First-principles data

| Formula | Symmetry | Case | Functional | Remark | Result |
|---|---|---|---|---|---|
| triclinic Y4Hf3O12 | P-1 | n-type conduction | HSE06 with spin–orbit coupling | - | Seebeck coefficient at 900 K (doping 1e+18 per cm³) -714 μV/K; Seebeck coefficient at 900 K (doping 1e+19 per cm³) -516 μV/K; Seebeck coefficient at 900 K (doping 1e+20 per cm³) -320 μV/K; Seebeck coefficient at 900 K (doping 1e+21 per cm³) -137 μV/K |
| tetragonal Na3AuO2 | P42/mnm | hole transport | HSE06 with spin–orbit coupling | The holes are so heavy that they may hop rather than move in bands, which the calculation assumes | Seebeck coefficient at 900 K (doping 1e+18 per cm³) 806 μV/K; Seebeck coefficient at 900 K (doping 1e+19 per cm³) 608 μV/K; Seebeck coefficient at 900 K (doping 1e+20 per cm³) 410 μV/K; Seebeck coefficient at 900 K (doping 1e+21 per cm³) 212 μV/K |
| AgZnInTe3 | Cm | electrons | r2SCAN with spin–orbit coupling | The undoped crystal's own electrons and holes change the coefficient by 10 μV/K or more up to 10¹⁸ per cm³ at 900 K, and the second set's often at heavier doping and lower temperature too. Those values hang on the gap, and on giving electrons and holes the same relaxation time. r2SCAN usually makes a gap too narrow. HSE06 gives these bands a gap of 0.87 eV | Seebeck coefficient at 900 K (doping 1e+18 per cm³) -256 μV/K; Seebeck coefficient at 900 K (doping 1e+19 per cm³) -202 μV/K; Seebeck coefficient at 900 K (doping 1e+20 per cm³) -138 μV/K |
| tetragonal Cu2AuSbS4 | I-42m | hole transport | r2SCAN with spin–orbit coupling | The undoped crystal's own electrons and holes change the coefficient by 10 μV/K or more up to 10²⁰ per cm³ at 300 K, up to 10²⁰ at 600 K and up to 10²¹ at 900 K, and the second set's often at heavier doping and lower temperature too. Those values hang on the overlap, and on giving electrons and holes the same relaxation time. r2SCAN can close a real gap. HSE06 gives these bands a gap of 0.34 eV | Seebeck coefficient at 900 K (doping 1e+18 per cm³) 24 μV/K; Seebeck coefficient at 900 K (doping 1e+19 per cm³) 28 μV/K; Seebeck coefficient at 900 K (doping 1e+20 per cm³) 58 μV/K; Seebeck coefficient at 900 K (doping 1e+21 per cm³) 135 μV/K |
| trigonal Sc2TeO6 | P321 | n-type conduction | HSE06 with spin–orbit coupling | - | Seebeck coefficient at 900 K (doping 1e+18 per cm³) -631 μV/K; Seebeck coefficient at 900 K (doping 1e+19 per cm³) -433 μV/K; Seebeck coefficient at 900 K (doping 1e+20 per cm³) -242 μV/K; Seebeck coefficient at 900 K (doping 1e+21 per cm³) -92 μV/K |
| monoclinic ordered ZnSnSb0.5P1.5 | C2 | n-type conduction | r2SCAN with spin–orbit coupling | The undoped crystal's own electrons and holes change the coefficient by 10 μV/K or more up to 10¹⁸ per cm³ at 900 K, and the second set's often at heavier doping and lower temperature too. Those values hang on the gap, and on giving electrons and holes the same relaxation time. r2SCAN usually makes a gap too narrow. HSE06 gives these bands a gap of 1.00 eV | Seebeck coefficient at 900 K (doping 1e+18 per cm³) -413 μV/K; Seebeck coefficient at 900 K (doping 1e+19 per cm³) -325 μV/K; Seebeck coefficient at 900 K (doping 1e+20 per cm³) -196 μV/K; Seebeck coefficient at 900 K (doping 1e+21 per cm³) -112 μV/K |
| rhombohedral NdZnPO | R-3m | hole transport | r2SCAN with spin–orbit coupling | - | Seebeck coefficient at 900 K (doping 1e+18 per cm³) 639 μV/K; Seebeck coefficient at 900 K (doping 1e+19 per cm³) 442 μV/K; Seebeck coefficient at 900 K (doping 1e+20 per cm³) 246 μV/K; Seebeck coefficient at 900 K (doping 1e+21 per cm³) 65 μV/K |
| trigonal Ag2Sc2ZrS6 | P-31m | hole transport | r2SCAN with spin–orbit coupling | The undoped crystal's own electrons and holes change the coefficient by 10 μV/K or more up to 10¹⁸ per cm³ at 900 K, and the second set's often at heavier doping and lower temperature too. Those values hang on the gap, and on giving electrons and holes the same relaxation time. r2SCAN usually makes a gap too narrow. HSE06 gives these bands a gap of 1.69 eV | Seebeck coefficient at 900 K (doping 1e+18 per cm³) 642 μV/K; Seebeck coefficient at 900 K (doping 1e+19 per cm³) 534 μV/K; Seebeck coefficient at 900 K (doping 1e+20 per cm³) 337 μV/K; Seebeck coefficient at 900 K (doping 1e+21 per cm³) 146 μV/K |